1. reactant complex for gas-phase oxidative addition of H2O to Rh(CH2CHCH2)(CO) to give RhH(CH2CHCH2)(OH)(CO), S = 0: PBE0-D3(BJ)//ωB97X-D3(BJ) (remark: not checked against measurements) enthalpy minus the summed enthalpies of the isolated reactants, all at 298 K -63.4 kJ mol⁻¹
2. amorphous InGaZnO4, Ga atom (bonded to 4 O and 1 H; to 4 O without the defect; 1.68 Å from the defect) at interstitial H (charge -1; as H on metal; nearest metals Zn at 1.6 Å, Ga at 1.7 Å, Zn at 3.0 Å, Zn at 3.2 Å and Ga at 3.3 Å): LAK on r2SCAN geometries (remark: such values missed their lab check; a learned potential made the glass; usually not the lowest form at this charge) C_Q (e²qQ/h) of ⁷¹Ga 14.4 MHz
3. Al(EtCp)Cl adsorbed on Al/Ni-terminated NiAl(110): rev-vdW-DF2 (remark: this method missed its lab check) formation energy taking Al(s), CH4(g), HCl(g) and H2(g) as the reference states 4.22 eV
4. one In atom on suspended graphene bearing a triple-vacancy defect: rev-vdW-DF2 on r2SCAN+rVV10 geometries (remark: not checked against measurements; a trap on the path costs more to leave; leaving the opening costs more) barrier to cross the sheet from its landing position 0.77 eV